DFT results

ωB97M-V/SMD//B3LYP-D4 gives the aqueous cleavage of the Ta-N bond of TaO(OH)2-NHTaO(OH)2 (a cluster model of the oxidised surface of a nitride of Ta) by water (3 further explicit waters, in pure water, hydrolysis) (remark: this method missed its lab check; the metal has fewer neighbors than in many solids, so may react far more easily than its film; the metal may hold too few waters; ωB97M-V's barriers on metals are below measured ones; forms with a further bridge, which can be much lower, were left out) an effective activation Gibbs energy at 25 °C (maximum rise above the lowest preceding minimum, reactants included) of 44.0 kJ/mol. r²SCAN gives Ni on a Ru site at the metastable structure of the coincident-site interface of RuAl(110) with α-quartz SiO2(0001) (O termination) (solute in place of Ru, 0.7 Å away from the interface plane, areal density one solute per 1.26 nm², 10:6 cell matching, rotation angle 0°, SiO2 in-plane strains of 1.1% and -1%) (remark: not checked against measurements; an idealized interface, with no sites tried inside the SiO2; the partner has distorted; the clean interface may be only metastable; the host has moments that may be an artifact; the interface was relaxed in a higher electronic state) a segregation energy E_seg (zero: solute substituting in bulk RuAl, negative: bound) of 0.00 eV.